Relaxed structures from a DFT study of these cases:
- an O vacancy with added 2 F near the interface of HfO2 on Ge(001)
- an O vacancy near the interface of HfO2 on Ge(001)

They can include metastable forms and reference structures, such as a clean host or a free molecule. Learned potentials proposed many of the starting structures, and made any amorphous part.

A periodic cell (F2Ge88H4Hf37O85), relaxed in r2SCAN:
216
Lattice="11.3521 0 0 0 11.3521 0 -0.0988 -0.4446 27.7928" pbc="T T T"
Ge 0.313 2.411 0.483
Ge 8.136 5.497 0.543
Ge 5.853 7.931 0.51
Ge 11.116 8.708 0.471
Ge 2.62 0.03 0.633
Ge 5.093 3.199 0.627
Ge 3.272 4.954 0.611
Ge 8.816 11.215 0.707
Ge 9.815 6.988 1.687
Ge 7.072 9.76 1.719
Ge 4.185 1.359 1.928
Ge 1.437 4.068 1.926
Ge 4.168 6.862 1.907
Ge 6.905 4.056 2.027
Ge 1.291 9.862 1.993
Ge 10.073 1.364 2.087
Ge 11.279 5.578 3.156
Ge 8.475 8.39 3.243
Ge 5.655 11.21 3.188
Ge 2.77 8.382 3.265
Ge 2.761 2.664 3.433
Ge 8.472 2.72 3.352
Ge 5.611 5.576 3.434
Ge 0.002 11.233 3.523
Ge 7.053 1.241 4.694
Ge 9.899 4.205 4.699
Ge 1.343 6.952 4.659
Ge 7.065 7.028 4.744
Ge 4.229 9.824 4.667
Ge 4.189 4.123 4.788
Ge 9.847 9.782 4.76
Ge 1.407 1.304 4.89
Ge 5.658 2.699 6.125
Ge 2.762 5.572 6.125
Ge 8.492 5.616 6.141
Ge 5.638 8.44 6.136
Ge 11.31 8.371 6.116
Ge 11.294 2.768 6.167
Ge 2.87 11.232 6.189
Ge 8.45 11.226 6.152
Ge 7.064 4.164 7.52
Ge 4.184 7.012 7.519
Ge 1.377 9.817 7.513
Ge 4.285 1.315 7.607
Ge 9.854 1.333 7.553
Ge 1.39 4.163 7.57
Ge 9.91 7.002 7.59
Ge 7.053 9.839 7.586
Ge 11.306 -0.106 8.917
Ge 5.619 5.588 8.914
Ge 2.788 8.442 8.938
Ge 5.692 -0.094 9.032
Ge 2.844 2.764 8.979
Ge 8.472 2.785 8.973
Ge -0.024 5.561 8.97
Ge 8.504 8.458 8.996
Ge 1.387 1.306 10.301
Ge 1.363 7.033 10.331
Ge 7.035 7.018 10.319
Ge 7.102 1.369 10.426
Ge 4.251 4.212 10.421
Ge 9.929 4.163 10.402
Ge 4.208 9.839 10.368
Ge 9.927 9.886 10.446
Ge 2.759 -0.098 11.737
Ge 8.479 5.648 11.72
Ge 0.048 2.712 11.767
Ge 5.631 2.731 11.843
Ge 2.788 5.697 11.758
Ge -0.04 8.369 11.822
Ge 5.626 8.417 11.76
Ge 8.61 0.064 11.88
Ge 7.273 4.062 13.134
Ge 1.311 4.334 13.098
Ge 7.004 10.011 13.055
Ge 4.008 1.418 13.193
Ge 1.46 9.733 13.174
Ge 4.21 7.016 13.261
Ge 9.84 7.028 13.278
Ge 10.129 1.375 13.422
Ge 5.921 5.657 14.297
Ge 5.436 -0.076 14.434
Ge 10.831 5.171 14.459
Ge 8.181 8.45 14.482
Ge 2.683 3.01 14.574
Ge 9.175 3.327 14.59
Ge 0.271 -0.187 14.725
O 6.801 7.261 14.688
Ge 3.186 8.77 14.665
F 1.916 0.442 15.146
O 4.387 10.044 15.254
H 6.261 0.575 15.559
F 1.248 2.69 15.631
O 3.982 3.402 15.617
H -0.011 5.449 15.858
O 5.931 5.299 16.041
O 8.062 8.883 16.221
O 8.746 3.091 16.291
O 3.055 5.822 16.283
O 2.564 8.562 16.273
O 10.987 10.688 16.251
O 8.527 6.007 16.673
Hf 6.662 7.192 16.84
O -0.001 7.926 17.068
O 5.026 8.14 17.189
O 4.356 0.671 17.448
Hf 4.128 4.545 17.362
Hf 1.875 6.938 17.448
O 8.111 0.615 17.539
O 5.825 3.105 17.511
Hf 7.544 4.239 17.453
Hf 4.121 9.879 17.595
O 2.147 10.675 17.671
O 0.331 5.639 17.912
O 2.5 3.294 17.952
Hf 0.331 9.742 17.993
Hf 6.255 1.221 18.087
Hf 2.478 1.258 18.128
Hf 8.179 9.93 18.098
O 6.186 10.385 18.132
Hf 9.898 6.76 18.188
O 5.865 5.709 18.36
O 7.686 7.807 18.516
Hf 9.753 1.619 18.61
O 0.522 1.377 18.675
O 9.966 10.919 18.678
O 2.905 5.651 18.823
O 1.915 8.36 18.917
O 8.046 2.786 18.988
O 10.494 3.559 18.959
O 8.333 5.323 18.953
O 9.993 8.644 19.042
Hf 1.059 4.172 19.134
O 4.087 9.91 19.621
Hf 6.818 6.531 19.925
O 5.818 0.972 19.994
O 2.885 1.057 20.035
O 0.622 10.32 20.049
O 4.291 3.707 20.059
O 10.249 6.17 20.111
O 7.904 10.247 20.142
Hf 9.149 4.176 20.449
O 6.018 8.235 20.554
O 10.05 1.464 20.673
Hf 2.469 9.153 20.741
Hf 9.837 9.961 20.714
O 1.234 2.899 20.772
Hf 3.431 5.426 20.822
Hf 5.869 10.293 20.76
O 1.327 5.381 20.863
Hf 0.861 0.906 20.963
Hf 4.495 2.073 21.108
O 7.896 5.569 21.326
O 3.358 7.39 21.285
O 5.393 5.819 21.456
O 10.497 4.376 21.944
Hf 10.905 6.633 21.944
O 9.426 8.365 21.866
O 8.103 3.145 21.99
O 0.809 8.304 21.975
O 4.152 9.598 22.076
O 1.927 10.847 22.119
O 10.735 10.962 22.286
O 5.34 0.371 22.39
Hf 5.116 7.795 22.407
Hf 1.011 3.942 22.528
O 8.081 0.348 22.572
O 3.153 1.797 22.58
O 3.049 4.472 22.598
Hf 9.425 1.724 22.72
O 5.343 3.166 22.722
Hf 6.787 4.572 22.713
O 6.692 9.307 22.743
O 0.297 1.929 23.05
Hf 3.555 -0.118 23.416
O 9.519 6.408 23.45
O 6.721 6.77 23.367
Hf 0.587 9.725 23.422
O 0.786 5.836 23.462
Hf 8.335 8.164 23.669
Hf 6.705 -0.189 23.943
Hf 3.732 3.275 24.075
O 2.437 9.664 24.246
O 4.545 7.486 24.326
O 9.494 3.364 24.431
O 10.32 8.926 24.421
O 1.639 3.629 24.579
O 7.262 4.666 24.647
O 9.627 0.917 24.687
O 4.896 10.465 24.762
O 8.008 9.877 24.914
O 2.85 1.359 24.956
O 6.974 1.533 25.026
O 4.695 4.755 25.009
O 0.385 -0.32 25.1
Hf 0.862 1.665 25.051
Hf 9.241 5.353 25.109
Hf 6.003 6.3 25.294
Hf 1.383 5.687 25.419
O 8.06 7.027 25.498
Hf 3.607 8.805 25.629
Hf 9.8 10.482 25.614
Hf 8.585 2.253 25.847
O 2.166 7.433 25.846
O 10.936 5.682 26.118
O 10.964 2.296 26.638
O 5.219 7.813 26.668
O 8.577 4.093 26.947
O 2.446 4.716 26.858
O 8.645 0.425 27.034
H 5.476 2.349 27.019
H 0.384 7.903 26.975
O 3.281 9.922 27.26
O 1.43 0.795 27.632
O 6.665 6.027 27.621
O 9.909 9.627 27.612

A periodic cell (F2Ge88H4Hf37O85), relaxed in r2SCAN:
216
Lattice="11.3521 0 0 0 11.3521 0 -0.0988 -0.4446 27.7928" pbc="T T T"
Ge 0.322 2.411 0.479
Ge 8.15 5.493 0.538
Ge 5.865 7.929 0.503
Ge 11.127 8.713 0.463
Ge 2.634 0.025 0.625
Ge 5.104 3.2 0.623
Ge 3.28 4.953 0.621
Ge 8.822 11.218 0.698
Ge 9.829 6.986 1.678
Ge 7.083 9.758 1.714
Ge 4.197 1.356 1.92
Ge 1.446 4.059 1.933
Ge 4.18 6.865 1.906
Ge 6.915 4.06 2.022
Ge 1.301 9.867 1.99
Ge 10.079 1.365 2.08
Ge 11.289 5.577 3.153
Ge 8.487 8.387 3.236
Ge 5.665 11.208 3.182
Ge 8.479 2.722 3.343
Ge 2.778 8.384 3.259
Ge 2.773 2.652 3.432
Ge 5.622 5.577 3.43
Ge 0.01 11.239 3.518
Ge 7.061 1.246 4.683
Ge 9.902 4.206 4.695
Ge 1.352 6.955 4.653
Ge 7.076 7.028 4.741
Ge 4.237 9.824 4.662
Ge 4.198 4.121 4.779
Ge 9.86 9.782 4.75
Ge 1.416 1.301 4.896
Ge 5.662 2.696 6.117
Ge 2.773 5.574 6.112
Ge 8.496 5.614 6.143
Ge 5.647 8.442 6.129
Ge 11.316 8.368 6.112
Ge 8.466 11.235 6.132
Ge 11.307 2.781 6.163
Ge 2.867 11.214 6.193
Ge 9.88 1.328 7.537
Ge 7.064 4.157 7.519
Ge 4.195 7.007 7.511
Ge 1.386 9.788 7.532
Ge 4.275 1.317 7.591
Ge 1.387 4.196 7.569
Ge 9.915 7.005 7.59
Ge 7.068 9.854 7.56
Ge 11.315 -0.118 8.919
Ge 8.502 2.785 8.946
Ge 5.621 5.59 8.914
Ge 5.689 -0.097 8.995
Ge 2.829 2.775 8.954
Ge -0.011 5.599 8.997
Ge 2.789 8.395 8.962
Ge 8.511 8.476 8.976
Ge 1.383 1.319 10.287
Ge 7.042 7.046 10.292
Ge 4.228 9.817 10.335
Ge 7.12 1.359 10.359
Ge 4.206 4.227 10.402
Ge 9.936 4.176 10.39
Ge 1.365 7.036 10.437
Ge 9.942 9.869 10.454
Ge 2.807 -0.082 11.67
Ge 5.69 2.788 11.717
Ge 8.522 5.721 11.679
Ge 8.558 0.015 11.834
Ge 0.001 2.677 11.764
Ge 5.606 8.388 11.756
Ge 2.737 5.612 11.866
Ge 0.008 8.46 11.934
Ge 4.208 1.357 13.034
Ge 7.246 4.151 13.007
Ge 7.029 9.929 13.056
Ge 1.245 4.188 13.229
Ge 4.175 7.014 13.279
Ge 9.902 7.003 13.322
Ge 1.522 9.931 13.26
Ge 9.979 1.381 13.368
Ge 5.904 5.669 14.288
Ge 5.511 -0.116 14.422
Ge 2.828 2.769 14.434
Ge 9.003 3.318 14.491
Ge 8.224 8.399 14.502
Ge 10.748 5.077 14.551
Ge 0.203 0.035 14.745
O 6.818 7.236 14.684
Ge 3.184 8.802 14.68
O 4.347 10.118 15.244
F 1.621 1.348 15.267
H 6.288 0.586 15.54
O 3.874 3.236 15.676
O 8.168 3.117 15.995
O 5.856 5.281 16.02
H 11.253 5.321 15.961
O 8.076 8.861 16.223
O 11.103 10.595 16.177
O 3.02 5.78 16.261
O 2.576 8.547 16.28
F 10.561 2.007 16.591
O 8.514 5.983 16.668
Hf 6.667 7.17 16.838
O 0.003 7.903 17.065
O 5.069 8.193 17.114
Hf 4.063 4.509 17.371
Hf 1.863 6.919 17.441
O 8.109 0.529 17.455
O 4.409 0.651 17.474
Hf 7.428 4.227 17.453
O 5.716 3.101 17.6
Hf 4.141 9.895 17.613
O 2.17 10.712 17.613
O 2.402 3.272 17.902
O 0.324 5.621 17.903
Hf 0.368 9.718 17.99
Hf 6.32 1.226 18.105
Hf 8.206 9.907 18.113
Hf 2.536 1.253 18.198
Hf 9.878 6.74 18.188
O 5.86 5.714 18.341
O 6.198 10.366 18.265
Hf 9.846 1.601 18.387
O 7.7 7.772 18.512
O 10.006 10.913 18.636
O 0.61 1.3 18.827
O 8.064 2.711 18.832
O 2.895 5.626 18.816
O 1.93 8.361 18.894
O 10.516 3.53 18.982
O 8.325 5.268 18.95
O 9.988 8.639 19.018
Hf 1.04 4.174 19.166
O 4.069 9.899 19.621
Hf 6.835 6.501 19.93
O 5.878 0.997 20.011
O 4.265 3.698 20.05
O 2.964 1.044 20.085
O 10.251 6.156 20.093
O 7.946 10.242 20.148
O 0.636 10.268 20.054
Hf 9.159 4.11 20.432
O 6.039 8.22 20.538
O 10.098 1.483 20.701
Hf 9.869 9.957 20.711
Hf 5.892 10.285 20.707
O 1.299 2.91 20.803
Hf 3.431 5.407 20.839
Hf 2.468 9.139 20.754
O 1.326 5.401 20.882
Hf 0.848 0.916 20.953
Hf 4.533 2.073 21.124
O 7.925 5.542 21.32
O 3.378 7.376 21.27
O 5.409 5.801 21.443
O 10.503 4.361 21.923
Hf 10.906 6.616 21.932
O 9.45 8.357 21.858
O 8.098 3.11 21.964
O 0.828 8.279 21.991
O 4.163 9.586 22.067
O 1.934 10.834 22.116
O 10.751 10.949 22.294
O 5.359 0.353 22.373
Hf 5.136 7.791 22.395
O 8.101 0.315 22.563
O 3.2 1.793 22.608
Hf 1.012 3.938 22.551
O 3.054 4.476 22.618
Hf 9.444 1.692 22.68
O 5.358 3.183 22.732
Hf 6.818 4.565 22.713
O 6.71 9.284 22.736
O 0.316 1.931 23.071
Hf 3.57 -0.13 23.398
O 9.52 6.397 23.442
O 6.731 6.751 23.359
Hf 0.6 9.713 23.426
O 0.77 5.823 23.479
Hf 8.347 8.159 23.662
Hf 6.716 -0.203 23.924
Hf 3.743 3.267 24.092
O 2.449 9.661 24.248
O 4.558 7.479 24.316
O 9.507 3.376 24.426
O 10.324 8.92 24.419
O 1.655 3.628 24.599
O 9.637 0.914 24.683
O 7.272 4.657 24.654
O 4.907 10.452 24.752
O 8.013 9.867 24.912
O 2.861 1.352 24.97
O 6.98 1.525 25.004
O 4.7 4.745 25.044
O 0.393 -0.332 25.107
Hf 0.878 1.654 25.056
Hf 9.255 5.353 25.109
Hf 6.011 6.291 25.288
Hf 1.385 5.685 25.427
O 8.065 7.024 25.494
Hf 3.624 8.802 25.619
Hf 9.803 10.482 25.605
Hf 8.588 2.255 25.819
O 2.178 7.43 25.842
O 10.939 5.695 26.134
O 10.975 2.296 26.64
O 5.232 7.808 26.664
O 8.589 4.086 26.948
O 2.434 4.722 26.883
O 8.646 0.426 27.029
H 5.489 2.348 27.017
H 0.41 7.915 26.973
O 3.3 9.913 27.262
O 1.44 0.793 27.636
O 6.68 6.026 27.627
O 9.916 9.627 27.611

A periodic cell (F2Ge88H4Hf37O85, charge -1, net moment 1 μB), relaxed in r2SCAN:
216
Lattice="11.3521 0 0 0 11.3521 0 -0.0988 -0.4446 27.7928" pbc="T T T"
Ge 11.05 8.864 0.378
Ge 0.417 2.471 0.49
Ge 8.194 5.534 0.493
Ge 5.892 7.951 0.51
Ge 2.692 0.052 0.597
Ge 5.149 3.244 0.64
Ge 8.723 0.061 0.653
Ge 3.339 4.996 0.686
Ge 9.862 7.056 1.617
Ge 7.102 9.811 1.704
Ge 4.235 1.387 1.925
Ge 1.297 9.913 1.934
Ge 1.522 4.077 1.987
Ge 6.974 4.103 2.017
Ge 4.233 6.895 1.955
Ge 10.109 1.433 2.051
Ge 11.3 5.598 3.118
Ge 2.769 8.415 3.24
Ge 8.509 8.409 3.211
Ge 5.67 11.211 3.188
Ge 8.522 2.764 3.357
Ge 2.818 2.651 3.471
Ge 5.665 5.58 3.458
Ge 0.004 11.258 3.487
Ge 1.368 6.958 4.643
Ge 7.098 1.249 4.675
Ge 9.95 4.239 4.707
Ge 7.112 7.042 4.745
Ge 4.237 9.832 4.665
Ge 4.241 4.121 4.822
Ge 9.884 9.779 4.753
Ge 1.422 1.294 4.895
Ge 5.703 2.669 6.143
Ge 2.778 5.575 6.13
Ge 8.52 5.618 6.148
Ge -0.013 8.351 6.125
Ge 5.633 8.409 6.122
Ge 8.471 11.216 6.141
Ge 11.322 2.767 6.171
Ge 2.856 11.199 6.2
Ge 9.913 1.293 7.541
Ge 7.11 4.142 7.526
Ge 4.28 1.284 7.598
Ge 1.399 4.178 7.594
Ge 4.201 6.988 7.559
Ge 9.936 6.982 7.613
Ge 1.407 9.764 7.566
Ge 7.061 9.8 7.553
Ge 8.553 2.756 8.944
Ge 5.621 5.518 8.924
Ge 11.297 11.167 8.945
Ge 2.845 2.746 8.965
Ge -0.009 5.567 9.045
Ge 2.793 8.382 9.035
Ge 8.51 8.433 8.984
Ge 5.663 11.171 8.995
Ge 1.392 1.267 10.273
Ge 7.134 1.287 10.267
Ge 7.067 6.959 10.286
Ge 4.236 4.161 10.442
Ge 9.97 4.107 10.458
Ge 1.342 7.026 10.5
Ge 4.242 9.782 10.466
Ge 9.912 9.818 10.499
Ge 5.712 2.6 11.682
Ge 8.472 5.597 11.72
Ge 2.761 -0.076 11.761
Ge 8.519 0.006 11.814
Ge 0.087 2.607 11.818
Ge 5.685 8.27 11.816
Ge 2.78 5.616 11.864
Ge 11.256 8.399 12.025
Ge 7.169 4.021 13.021
Ge 6.967 9.945 13.075
Ge 4.194 1.328 13.157
Ge 1.45 4.083 13.251
Ge 4.308 6.915 13.339
Ge 1.429 9.916 13.309
Ge 9.989 1.299 13.367
Ge 9.808 6.855 13.373
F 8.35 9.427 14.135
Ge 5.293 4.848 14.285
Ge 10.879 4.952 14.432
Ge 3.403 3.209 14.529
Ge 9.043 3.263 14.458
Ge 5.358 11.055 14.518
Ge 3.027 8.641 14.61
Ge 0.112 -0.012 14.912
O 6.625 7.605 15.186
Ge 8.379 7.43 15.326
O 4.19 9.936 15.377
H 6.154 0.434 15.605
F 1.31 1.295 15.621
O 1.884 7.935 15.723
O 6.09 5.021 15.89
H 11.29 5.19 15.875
O 8.533 3.003 16.145
O 3.365 2.868 16.267
O 8.714 5.96 16.381
O 10.879 10.867 16.457
O 3.588 5.74 16.624
O 8.999 8.503 16.602
Hf 5.468 6.904 16.735
Hf 7.444 4.207 17.29
O 4.002 8.124 17.267
O 2.221 10.707 17.382
O 8.224 0.422 17.616
O 4.336 0.803 17.596
O 5.776 3.043 17.593
Hf 2.044 7.072 17.555
Hf 2.406 1.419 17.664
O 0.011 8.122 17.714
O 6.135 10.441 17.71
O 0.431 5.695 17.759
Hf 4.125 10.049 17.789
Hf 3.987 4.224 17.866
O 6.675 7.957 17.912
Hf 9.922 6.743 17.999
Hf 8.032 9.632 18.039
Hf 6.369 1.173 18.125
Hf 0.47 9.997 18.171
O 2.112 3.334 18.273
O 5.762 5.609 18.377
O 0.5 1.001 18.59
Hf 9.789 1.381 18.593
O 8.403 5.283 18.685
O 8.023 2.666 18.899
O 10.478 3.353 18.911
O 2.774 5.657 19.033
O 2.114 8.51 18.976
O 9.882 10.46 18.957
O 8.765 7.894 19.21
Hf 0.773 4.447 19.355
Hf 7.046 6.794 19.585
O 2.867 1.134 19.826
O 4.162 10.005 19.786
O 5.822 0.912 20.002
O 4.26 3.712 19.981
O 7.613 10.187 20.016
O 10.409 5.905 20.056
O 0.804 10.298 20.146
Hf 9.014 4.055 20.314
O 10.021 1.234 20.611
O 6.011 8.137 20.603
Hf 1.105 0.903 20.808
O 1.225 2.938 20.821
Hf 2.501 9.143 20.878
Hf 4.438 2.02 21.008
Hf 3.392 5.399 20.978
Hf 5.847 10.275 20.953
Hf 9.386 10.384 21.037
O 7.744 5.482 21.07
O 1.236 5.477 21.152
O 3.338 7.347 21.371
O 5.247 5.711 21.706
O 10.378 3.848 21.846
O 8.007 3.042 21.912
Hf 10.962 6.696 21.915
O 9.481 8.557 21.919
O 0.862 8.293 22.146
O 4.142 9.514 22.23
O 1.975 10.855 22.168
O 8.153 0.165 22.279
O 10.746 -0.242 22.444
O 5.361 0.375 22.417
Hf 5.154 7.681 22.432
O 3.136 1.738 22.514
O 5.314 3.159 22.595
Hf 6.769 4.563 22.618
Hf 9.57 1.853 22.696
Hf 0.948 3.855 22.654
O 2.975 4.391 22.671
O 6.72 9.283 22.745
O 0.291 1.987 23.337
O 9.452 6.384 23.268
O 6.786 6.707 23.383
Hf 3.593 -0.113 23.476
Hf 0.534 9.834 23.498
O 0.476 5.655 23.576
Hf 8.352 8.163 23.667
Hf 6.789 -0.145 23.919
Hf 3.854 3.22 24.07
O 9.488 3.316 24.383
O 4.611 7.44 24.365
O 2.362 9.868 24.438
O 8.978 0.899 24.518
O 10.27 9.012 24.487
O 7.33 4.51 24.621
O 1.776 3.642 24.703
O 4.991 10.412 24.738
O 6.501 1.67 24.852
O 3.076 1.391 24.983
O 4.779 4.699 25.027
Hf 9.365 5.339 25.008
O 7.898 9.809 24.954
O 0.163 -0.113 25.121
Hf 1.079 1.71 25.258
Hf 6.061 6.252 25.325
Hf 1.386 5.67 25.489
O 8.148 6.934 25.459
Hf 8.12 2.468 25.61
Hf 3.654 8.808 25.605
Hf 9.633 10.632 25.592
O 2.168 7.449 25.672
O 10.925 5.713 26.183
O 11.162 2.466 26.656
O 5.23 7.785 26.666
H 0.278 8.1 26.848
O 8.566 4.116 26.878
O 8.46 0.626 26.964
H 5.511 2.395 27.021
O 2.457 4.903 26.982
O 3.364 9.88 27.277
O 1.545 0.855 27.537
O 6.692 6.04 27.585
O 9.831 9.822 27.555

A periodic cell (F2Ge88H4Hf37O85, charge -1, net moment 1 μB), relaxed in r2SCAN:
216
Lattice="11.3521 0 0 0 11.3521 0 -0.0988 -0.4446 27.7928" pbc="T T T"
Ge 11.096 8.89 0.389
Ge 0.446 2.517 0.486
Ge 8.221 5.571 0.517
Ge 5.919 7.995 0.488
Ge 2.738 0.095 0.592
Ge 8.769 0.081 0.656
Ge 5.203 3.291 0.654
Ge 3.398 5.055 0.653
Ge 9.884 7.102 1.635
Ge 7.133 9.85 1.7
Ge 4.278 1.429 1.922
Ge 1.554 4.148 1.944
Ge 1.343 9.954 1.934
Ge 10.145 1.472 2.048
Ge 7.009 4.154 2.048
Ge 4.271 6.946 1.952
Ge 11.339 5.653 3.115
Ge 2.81 8.459 3.246
Ge 8.536 8.461 3.22
Ge 5.715 11.26 3.19
Ge 2.848 2.717 3.442
Ge 8.562 2.801 3.364
Ge 0.047 -0.046 3.483
Ge 5.698 5.643 3.467
Ge 1.401 7.007 4.648
Ge 7.132 1.296 4.687
Ge 9.986 4.287 4.707
Ge 9.914 9.838 4.748
Ge 4.278 9.883 4.666
Ge 4.27 4.173 4.805
Ge 7.148 7.098 4.762
Ge 1.461 1.354 4.883
Ge 5.724 2.726 6.136
Ge 2.813 5.612 6.125
Ge 0.003 8.401 6.115
Ge 5.676 8.475 6.139
Ge 2.894 -0.1 6.192
Ge 8.507 -0.087 6.153
Ge 0.002 2.816 6.173
Ge 8.546 5.655 6.156
Ge 7.126 4.183 7.542
Ge 4.241 7.028 7.54
Ge 1.426 9.815 7.542
Ge 4.312 1.343 7.595
Ge 9.932 1.355 7.557
Ge 1.441 4.215 7.595
Ge 9.96 7.032 7.609
Ge 7.1 9.868 7.586
Ge -0.016 -0.124 8.938
Ge 5.643 5.569 8.938
Ge 5.701 -0.083 9.013
Ge 2.871 2.776 8.987
Ge 8.544 2.789 8.975
Ge 0.02 5.604 9.018
Ge 2.81 8.406 8.979
Ge 8.535 8.466 9.006
Ge 1.409 1.309 10.316
Ge 7.083 7.002 10.324
Ge 7.138 1.362 10.379
Ge 9.989 4.162 10.432
Ge 4.235 9.83 10.367
Ge 4.258 4.202 10.46
Ge 1.392 7.036 10.461
Ge 9.965 9.869 10.483
Ge 2.774 -0.114 11.742
Ge 8.551 5.654 11.742
Ge 5.642 8.387 11.737
Ge 8.56 0.007 11.847
Ge 0.037 2.645 11.82
Ge 5.72 2.729 11.802
Ge 2.751 5.587 11.87
Ge -0.006 8.425 11.959
Ge 4.203 1.288 13.114
Ge 7.292 4.098 13.118
Ge 7.071 9.885 13.069
Ge 4.237 6.992 13.214
Ge 1.312 4.144 13.276
Ge 1.468 9.878 13.338
Ge 9.982 1.329 13.406
Ge 9.912 6.97 13.37
F 4.339 4.079 14.15
Ge 5.868 5.599 14.299
Ge 5.505 11.118 14.435
Ge 3.008 2.872 14.528
Ge 9.088 3.278 14.622
Ge 10.812 5.05 14.55
Ge 8.195 8.335 14.551
Ge 3.18 8.698 14.623
O 6.771 7.216 14.715
Ge 0.057 -0.104 14.87
O 4.36 9.975 15.254
H 6.28 0.463 15.572
F 1.205 1.201 15.588
O 5.894 5.205 16.035
H 11.279 5.304 15.97
O 3.322 2.695 16.221
O 2.571 8.403 16.224
O 8.659 2.988 16.33
O 7.976 8.8 16.265
O 10.742 10.641 16.337
O 2.978 5.554 16.399
O 8.462 5.915 16.693
Hf 6.558 7.105 16.847
O -0.006 7.865 17.033
O 4.925 8.031 17.216
O 4.282 0.498 17.361
Hf 1.813 6.864 17.437
O 8.048 0.474 17.497
O 5.713 2.995 17.482
Hf 7.439 4.17 17.466
O 2.022 10.629 17.493
Hf 3.933 4.35 17.625
Hf 3.968 9.771 17.558
Hf 2.378 1.294 17.722
O 0.234 5.612 17.939
Hf 6.165 1.071 17.952
Hf 0.213 9.663 18.052
O 2.156 3.313 18.205
Hf 9.799 6.683 18.195
Hf 8.144 9.795 18.154
O 6.075 10.249 18.199
O 5.783 5.583 18.39
Hf 9.675 1.533 18.524
O 7.569 7.683 18.536
O 0.442 1.183 18.563
O 9.827 8.589 18.833
O 2.778 5.671 18.928
O 1.853 8.312 18.892
O 9.82 10.876 18.871
O 7.971 2.688 18.988
O 10.405 3.453 18.986
O 8.276 5.226 18.98
Hf 0.837 4.263 19.34
O 3.913 9.876 19.577
O 2.842 1.107 19.743
O 5.718 0.949 19.854
O 4.227 3.747 19.879
Hf 6.74 6.416 19.934
O 0.572 10.191 20.061
O 7.714 10.157 20.138
O 10.207 6.102 20.189
Hf 9.01 4 20.484
O 5.921 8.143 20.514
O 10.033 1.364 20.613
Hf 5.712 10.22 20.57
Hf 0.955 0.839 20.654
Hf 2.395 9.089 20.76
Hf 4.405 2.065 20.895
O 1.216 2.85 20.857
Hf 3.378 5.426 20.874
O 1.218 5.44 21.044
Hf 9.536 10.395 20.973
O 7.803 5.415 21.351
O 3.315 7.348 21.356
O 5.334 5.773 21.503
O 10.429 3.9 21.917
Hf 10.961 6.739 21.943
O 9.523 8.571 21.903
O 4.158 9.541 22.043
O 2.003 10.838 21.987
O 8.035 3.002 22.086
O 0.878 8.316 22.148
O 5.418 0.315 22.216
O 10.898 -0.127 22.359
O 8.353 0.134 22.361
Hf 5.15 7.756 22.417
O 3.202 1.739 22.48
O 5.326 3.125 22.477
O 3.017 4.374 22.545
Hf 9.664 1.845 22.748
Hf 0.993 3.879 22.654
O 6.737 9.215 22.725
Hf 6.736 4.49 22.799
Hf 3.64 -0.129 23.296
O 0.342 2.049 23.423
O 9.525 6.44 23.358
O 6.769 6.703 23.387
O 0.615 5.711 23.548
Hf 0.592 9.883 23.457
Hf 8.374 8.207 23.648
Hf 6.799 -0.179 23.737
Hf 3.86 3.189 23.97
O 4.592 7.479 24.34
O 2.429 9.875 24.308
O 9.567 3.414 24.435
O 10.317 9.072 24.433
O 9.259 0.99 24.607
O 5 10.424 24.617
O 6.699 1.642 24.732
O 1.881 3.686 24.682
O 4.935 4.725 24.697
O 7.405 4.54 24.75
O 3.127 1.389 24.922
O 7.958 9.893 24.896
O 0.281 -0.135 25.137
Hf 9.397 5.385 25.076
Hf 1.15 1.716 25.262
Hf 6.097 6.312 25.302
Hf 1.462 5.736 25.454
O 8.137 7.007 25.468
Hf 8.239 2.469 25.628
Hf 3.684 8.88 25.563
Hf 9.702 10.65 25.585
O 2.178 7.539 25.682
O 11.02 5.748 26.189
O 5.254 7.832 26.644
O 11.212 2.499 26.651
O 2.68 4.983 26.881
H 0.32 8.113 26.86
O 8.502 0.639 26.979
H 5.584 2.466 27.03
O 8.659 4.137 26.95
O 3.401 9.966 27.231
O 1.596 0.909 27.56
O 6.713 6.069 27.593
O 9.875 9.835 27.57
